Computed values

4H-SiC in P63mc, interstitial O next to interstitial O, 4H polytype, charge -1, spin 1/2, about C1 symmetry, nucleus: C with 4 Si at 1.84 to 2.00 Å and 1 O at 2.10 Å, with the most spin by DD-PBE0 on HSE06 geometries (remark: this charge is never the stable one) => isotropic HFCC for ¹³C 74.7 MHz, b(¹³C) (where A∥ = a + 2b) 36.8 MHz, Voronoi spin population of the atom 0.356 electrons